Crystal  Symmetry  Functional  Result
KCdB3O6  C2/c  DFT-r2SCAN  energy above the convex hull 15 meV per atom; cohesive energy (E_coh) 5.76 eV/atom; volumetric mass density 3.26 g/cc
tetragonal Au4 Cu1 Y5  P4/mmm  DFT-r2SCAN  real part of the dielectric constant at a wavelength of 633 nm -3.4; optical dielectric constant (imaginary part, 633 nm) 5.2
orthorhombic Al2 Ga1 Ge2 Ru1 Sc3  Amm2  DFT-r2SCAN  single-crystal elastic constant C44 72.2 GPa; single-crystal elastic constant C55 94.2 GPa; single-crystal elastic constant C66 93.3 GPa
elpasolite Rb2NaGdF6  -  DFT-r2SCAN  net magnetization 0.70 Bohr magnetons per atom